DFT results

formula, case, functional, remark, result
"bare α-quartz SiO2(0001), closed by siloxane bridges", "band of the antisymmetric Si-O stretch of O bonded to Hf and two Si (the higher in wavenumber of 2 such; one mode per cell) at the reacting site after the step HfCl4 → HfCl3* + Cl*, in-plane cell area of 1.4 nm²", r2SCAN+rVV10, the product may have lower forms, "average length of the stretching bonds 1.629 angstrom; interatomic force constant along the bond axis, from the Cartesian Hessian 24.7 eV/Å²; relative weight of the specified vibration in the band 72 %"
"Si0.5Ge0.5(100), with OH on each dimer's Si and H on its Ge, on alternate sides of the row", "band of the Si-O stretch of OH bonded to Si (mixed with the motion of the slab's own bonds; bend of OH bonded to Si; the higher in wavenumber of 2 such; one mode per cell), 1.2 nm² cell", DFT (PBEsol), one random arrangement of the alloy, average length of the stretching bonds 1.670 angstrom
Si(111) with adsorbed H covering the rest of the surface, "band of the antisymmetric Si-H stretch of SiH3 bonded to Si (2 modes per cell) at the reacting site after the step SiH4(g) → SiH3* + H* (at two neighbouring top atoms (bare Si and bare Si)), in-plane cell area of 1.2 nm²", r2SCAN+rVV10, the product may have lower forms, "average length of the stretching bonds 1.485 angstrom; interatomic force constant along the bond axis, from the Cartesian Hessian 16.6 eV/Å²"
hydroxylated m-HfO2(-111) (2.3 terminal OH and 2.3 μ-OH per nm²), "band of the O-H stretch of OH bonded to Hf and Zn (one mode per cell) at the reacting site after the step O-H* + ZnEt2 → O-ZnEt* + C2H6, in-plane cell area of 1.3 nm²", r2SCAN+rVV10, the product may have lower forms, "average length of the stretching bonds 0.964 angstrom; interatomic force constant along the bond axis, from the Cartesian Hessian 48.4 eV/Å²"
β-Si3N4(0001) functionalized with NH2 at 6.0/nm² and NH at 6.0/nm², "band of the N-C stretch of CH3 bonded to N (the 3rd highest in wavenumber of 3 such; 2 modes per cell) at the reacting site after the step N-H* + Hf(NEtMe)4 → N-Hf(NEtMe)3* + HNEtMe, in-plane cell area of 1.5 nm²", DFT (PBEsol), the product may have lower forms, average length of the stretching bonds 1.452 angstrom
hydroxylated α-Al2O3(0001) (15.3 bridging OH/nm²), "band of the O-H stretch of hydrogen-bonded OH bonded to two Al (the higher in wavenumber of 2 such; 2 modes per cell) at the reacting site after the step O-H* + O-MoF5* → (O)2MoF4* + HF (earlier: MoF6 binds at O-H and loses F as HF), in-plane cell area of 1.4 nm²", r2SCAN+rVV10, the product may have lower forms, "average length of the stretching bonds 0.968 angstrom; interatomic force constant along the bond axis, from the Cartesian Hessian 45.8 eV/Å²; hydrogen-bond length from H to F or O 1.98 Å"
"Ge(100)-(2×1), with one H on each dimer atom", "band of the antisymmetric C-H stretch of CH3 bonded to Si (6 modes per cell) at the reacting site after the step Ge-H* + SiMe3(NMe2) → Ge-SiMe3* + HNMe2, 1.3 nm² cell", DFT (PBEsol), the product may have lower forms, average length of the stretching bonds 1.104 angstrom
bare AlN(10-10), "band of the antisymmetric C-H stretch of CH3 bonded to Si (the lower in wavenumber of 2 such; 2 modes per cell) at the reacting site after the step SiMe3(NMe2) → SiMe3* + NMe2*, in-plane cell area of 0.9 nm²", DFT (PBEsol), the product may have lower forms, average length of the stretching bonds 1.104 angstrom